Computed values

When the F_O-Sr_Zr complex in monoclinic zirconia (charge -1, on the O site with 3 Zr at 2.05 to 2.16 Å) is calculated with r2SCAN meta-GGA, the Bader charge of O (one atom 2.3 Å from the defect's centre) is -1.35 e, the Bader charge of O (mean over 2 atoms 2.5 Å from the defect's centre) is -1.29 e, the Bader charge of Zr (one atom 2.8 Å from the defect's centre) is 2.66 e, the Bader charge of O (one atom 2.8 Å from the defect's centre) is -1.36 e, the Bader charge of O (mean over 2 atoms 3.1 Å from the defect's centre) is -1.33 e and the Bader charge of Zr (one atom 3.1 Å from the defect's centre) is 2.66 e.

We ran r2SCAN on r2SCAN+rVV10 geometries on a surface O atom (bonded to H and Si, and to Al of the adsorbate; donating an H bond to O; level with the adsorbate-free surface's top heavy atom) beside the adsorbed product of the step O-H* + AlMe3 → O-AlMe2* + CH4 on α-quartz SiO₂(0001) surface at a geminal hydroxyl coverage of 9.7 nm⁻² (coverage 0.70 per nm²) (remark: the product may have lower forms) and found that its Bader charge of O (ground state) is -1.55 e and its Bader charge of O (with the core hole, counting its charge) is -0.94 e.

We ran r2SCAN on r2SCAN+rVV10 geometries on a surface O atom (bonded to Ta, and to Si of the adsorbate; accepting an H bond from O; 1.2 Å below the adsorbate-free surface's top heavy atom) beside reacted SiCl4 (split into Cl3Si (on O) and Cl (with no bond to the surface)) on am-Ta₂O₅ with a surface OH concentration of 4.7 per nm² (coverage 0.79 per nm²) (remark: one small patch, and a learned potential made the glass; the surface is metastable, as it has a lower form; other products may be lower) and found that its Bader charge of O (ground state) is -1.45 e and its Bader charge of O (with the core hole, counting its charge) is -0.85 e.

We ran r2SCAN on r2SCAN+rVV10 geometries on an O atom (in ClMoO2; bonded to Mo, and to Ag of the surface) of the adsorbed product of the step MoO2Cl2 → MoO2Cl* + Cl* on Ag(111) (clean surface) (coverage 0.87 per nm²) (remark: the product may have lower forms) and found that its Bader charge of O (ground state) is -0.85 e, its Bader charge of O (with the core hole, counting its charge) is -0.63 e and its adsorbate's gain of Bader electrons with the core hole (which overstates the charge transfer) is 0.89.

When the Al_La-Zr_La complex in hexagonal lanthanum oxide (No. 164) (charge -1) is calculated with r2SCAN meta-GGA, the Bader charge of O (mean over 3 atoms 3.7 Å from the defect's centre) is -1.42 e, the Bader charge of O (mean over 2 atoms 4.1 Å from the defect's centre) is -1.41 e, the Bader charge of La (one atom 4.8 Å from the defect's centre) is 2.02 e and the Bader charge of O (one atom 5.3 Å from the defect's centre) is -1.42 e.

We ran r2SCAN meta-GGA on the Ca_Hf-Cuᵢ complex in baddeleyite-type hafnium oxide (charge -1) and found that its Bader charge of O (one atom 3.9 Å from the defect's centre) is -1.36 e, its Bader charge of Hf (one atom 4.0 Å from the defect's centre) is 2.64 e and its Bader charge of O (one atom 5.0 Å from the defect's centre) is -1.30 e.

We ran r2SCAN on r2SCAN+rVV10 geometries on an O atom (in CO; bonded to C; one of 2 alike) of reacted Cr(CO)6 (split into C4CrO4 (on Ir), CO2 (with O from the slab, with no bond to the surface) and CO (on Ir)) on Ir(111), with a quarter layer of O in fcc hollows (2×2) (coverage 0.98 per nm²) (remark: other products may be lower) and found that its Bader charge of O (ground state) is -1.11 e, its Bader charge of O (with the core hole, counting its charge) is -0.70 e and its adsorbate's gain of Bader electrons with the core hole (which overstates the charge transfer) is 0.93.

When a surface O atom (bonded to Ge, and to W of the adsorbate; level with the adsorbate-free surface's top heavy atom) beside the adsorbed product of the step O-H* + WF6 → O-WF5* + HF on Ge(100)-(2×1) with one OH and one H coadsorbed on each dimer in a non-alternating arrangement along the row (coverage 0.78 per nm²) is calculated with r2SCAN on r2SCAN+rVV10 geometries (remark: the product may have lower forms; less sure, as electrons probably drifted into a level that the hole pulls down), the Bader charge of O (with the core hole, counting its charge) is -0.69 e.

When an O atom (bonded to 2 Zr at 1.96 to 2.11 Å with an angle of 120°; 1.4 Å from the defect's centre; 4.3 Å into the amorphous ZrO2 from the electrode's outer plane) at an O vacancy (4.1 Å into the amorphous ZrO2 from the electrode's outer plane) in a stack of TiN(001)/a-ZrO₂/TiN(001) stack with 5.2 extra O atoms per nm² is calculated with r2SCAN meta-GGA (remark: one small model of the interface; includes a wider rearrangement of the stack; atoms move off their sites; a lower structure may be missing), the Bader charge of O (ground state) is -1.32 e and the gain of electrons on the atom with a core hole (in the bands within about 1 eV of the Fermi level) is 0.00.

We ran r2SCAN on r2SCAN+rVV10 geometries on an O atom (bonded to C; one of 3 alike) of intact adsorbed W(CO)6 on W(110) (clean surface) (coverage 0.88 per nm²) (remark: partly dissociated, with a bond stretched by over 18%; at best metastable, as a reacted form is lower) and found that its Bader charge of O (ground state) is -1.11 e and its range of the initial-state O 1s shifts over the like atoms (highest less lowest) is 0.22 eV.

When a surface O atom (bonded to Zn, and to Sn of the adsorbate; 0.5 Å above the adsorbate-free surface's top heavy atom) beside the adsorbed product of the step O-H* + SnBr4 → O-SnBr3* + HBr on hydroxylated wurtzite ZnO(0001), with 5.6 bridging OH per nm² (coverage 0.92 per nm²) is calculated with r2SCAN on r2SCAN+rVV10 geometries (remark: the slab has an unscreened polarization field; the product may have lower forms), the Bader charge of O (ground state) is -1.16 e and the Bader charge of O (with the core hole, counting its charge) is -0.74 e.

When an O atom (in C6O5W; bonded to C, and to Ga of the surface; O-C 1.19 Å, O-surface Ga 2.14 Å) of reacted W(CO)6 (split into C6O5W (on Ga and N) and O (on Ga)) on bare (101̄0) face of GaN (coverage 1.01 per nm²) is calculated with r2SCAN on r2SCAN+rVV10 geometries (remark: other products may be lower), the Bader charge of O (ground state) is -1.22 e, the Bader charge of O (with the core hole, counting its charge) is -0.75 e and the adsorbate's gain of Bader electrons with the core hole (which overstates the charge transfer) is 0.34.

When the Mg_In-W_In complex in cubic indium oxide (charge +2, on the In site with 6 O at 2.18 Å and the In site with 6 O at 2.13 to 2.23 Å) is calculated with r2SCAN meta-GGA, the Bader charge of O (one atom 1.3 Å from the defect's centre) is -1.28 e, the Bader charge of O (one atom 1.4 Å from the defect's centre) is -1.17 e, the Bader charge of O (one atom 2.5 Å from the defect's centre) is -1.33 e, the Bader charge of O (one atom 2.7 Å from the defect's centre, the lower in value of 2 sorts there) is -1.32 e, the Bader charge of O (one atom 2.7 Å from the defect's centre, the higher in value of 2 sorts there) is -1.19 e and the Bader charge of O (one atom 2.8 Å from the defect's centre) is -1.26 e.

When a surface O atom (bonded to 3 Cu, and to C of the adsorbate; 0.2 Å below the adsorbate-free surface's top heavy atom) beside intact adsorbed hexafluoroacetylacetone (enol) on bare (111) face of Cu₂O (coverage 0.81 per nm²) is calculated with r2SCAN on r2SCAN+rVV10 geometries (remark: another termination may be more stable; the surface is metastable, as it has a lower form; includes a rearrangement of the slab; at best metastable, as a reacted form is lower), the Bader charge of O (ground state) is -1.08 e and the Bader charge of O (with the core hole, counting its charge) is -0.71 e.

We ran r2SCAN on r2SCAN+rVV10 geometries on a surface O atom (bonded to 5 Al; 2.2 Å below the adsorbate-free surface's top heavy atom; one of 2 alike) beside intact adsorbed SnCl4 on bare α-Al2O3(0001) (coverage 0.73 per nm²) (remark: partly dissociated, with a bond stretched by over 18%; at best metastable, as a reacted form is lower) and found that its Bader charge of O (ground state) is -1.70 e, its Bader charge of O (with the core hole, counting its charge) is -0.99 e and its range of the initial-state O 1s shifts over the like atoms (highest less lowest) is 0.20 eV.

We ran r2SCAN on r2SCAN+rVV10 geometries on a surface O atom (bonded to H and 2 Ti, and to Ti of the adsorbate; donating an H bond to O; 1.2 Å below the adsorbate-free surface's top heavy atom) beside the adsorbed product of the step O-H* + Ti(OEt)4 → O-Ti(OEt)3* + EtOH on hydroxylated anatase TiO₂ (001) facet with 4.7 singly coordinated OH groups per nm² (coverage 0.78 per nm²) (remark: the real surface's full reconstruction is left out; the product may have lower forms) and found that its Bader charge of O (ground state) is -1.31 e and its Bader charge of O (with the core hole, counting its charge) is -1.03 e.

We ran r2SCAN meta-GGA on a vacancy of O next to a vacancy of O in HfSiO4 (I41/amd) (charge -2, atom: O with 1 Si at 1.58 Å and 1 Hf at 2.01 Å, 4.2 Å from the defect) (remark: the vacancy's electrons may be shared out unevenly) and found that its Bader charge of O (ground state) is -1.49 e and its change in the Bader charge of O (from the perfect crystal) is -0.01 e.

We ran r2SCAN on r2SCAN+rVV10 geometries on an O atom (bonded to O, and to As of the surface) of intact adsorbed O3 on bare In0.5Ga0.5As(110) (coverage 0.69 per nm²) (remark: the alloy is an ordered stand-in; at best metastable, as a reacted form is lower; less sure, as electrons probably drifted into a level that the hole pulls down) and found that its Bader charge of O (with the core hole, counting its charge) is -0.35 e and its adsorbate's gain of Bader electrons with the core hole (which overstates the charge transfer) is 0.59.

We ran r2SCAN meta-GGA on Cu_Y in cubic yttrium oxide (charge -2, on the Y site with 6 O at 2.25 to 2.33 Å) and found that its Bader charge of O (one atom 2.0 Å from the defect's centre) is -1.38 e, its Bader charge of O (one atom 2.1 Å from the defect's centre) is -1.39 e, its Bader charge of O (one atom 2.4 Å from the defect's centre) is -1.42 e, its Bader charge of O (one atom 2.6 Å from the defect's centre) is -1.44 e, its Bader charge of O (one atom 3.0 Å from the defect's centre) is -1.44 e and its Bader charge of O (one atom 3.1 Å from the defect's centre) is -1.43 e.

We ran r2SCAN meta-GGA on an O atom (bonded to 2 Zr at 2.13 to 2.23 Å and 2 Hf at 2.16 to 2.23 Å; 2.8 Å from the defect's centre; 4.1 Å into the orthorhombic Hf0.5Zr0.5O2 from the electrode's outer plane that the polarization points towards) at interstitial F (2.5 Å into the orthorhombic Hf0.5Zr0.5O2 from the electrode's outer plane that the polarization points towards) in a stack of W(001)/Hf₀.₅Zr₀.₅O₂ (orthorhombic)/W(001) + 6.0 O/nm² (remark: one small model of the interface; the stack has a lower, rebuilt form; includes a wider rearrangement of the stack) and found that its Bader charge of O (ground state) is -1.37 e and its gain of electrons on the atom with a core hole (in the bands within about 1 eV of the Fermi level) is 0.00.

When O substituting for N at an intrinsic stacking fault (ISF) on (111) in aluminum nitride (AlN) (No. 216) (charge +1) is calculated with r2SCAN (VASP), the Bader charge of O (on the site nearest the fault plane) is -1.7 e, the shortest O-Al distance (on the site nearest the fault plane) is 1.943 Å, the displacement of O off its site (on the site nearest the fault plane) is 0.01 Å, the Bader charge of O (far from the fault) is -1.7 e, the shortest O-Al distance (far from the fault) is 1.955 Å and the displacement of O off its site (far from the fault) is 0.00 Å.

When the Be_Ga-Sn_Ga complex in β-gallium oxide (charge 0, on the Ga site with 4 O at 1.84 to 1.87 Å and the Ga site with 6 O at 1.94 to 2.08 Å, atom: O with 1 Be at 1.91 Å, 1 Sn at 2.04 Å and 2 Ga at 2.09 to 2.10 Å, 1.9 Å from the defect) is calculated with r2SCAN meta-GGA, the Bader charge of O (ground state) is -1.36 e and the change in the Bader charge of O (from the perfect crystal) is -0.05 e.

We ran r2SCAN on r2SCAN+rVV10 geometries on an O atom (bonded to Mo, and to Si of the surface; O-Mo 1.89 Å, O-surface Si 1.68 Å) of intact adsorbed MoO2Cl2 on bare Si(100), with buckled dimers (p(2×2)) (coverage 0.85 per nm²) (remark: at best metastable, as a reacted form is lower) and found that its Bader charge of O (ground state) is -1.32 e.

We ran r2SCAN on r2SCAN+rVV10 geometries on an O atom (in C8H21HfO4; bonded to H, C and Hf) of reacted Hf(OEt)4 (turned into C8H21HfO4 (with H from the slab, on Ru)) on Ru(0001) with 1 ML of H in fcc sites (coverage 0.63 per nm²) (remark: other products may be lower) and found that its Bader charge of O (ground state) is -1.24 e, its Bader charge of O (with the core hole, counting its charge) is -0.88 e and its adsorbate's gain of Bader electrons with the core hole (which overstates the charge transfer) is 0.33.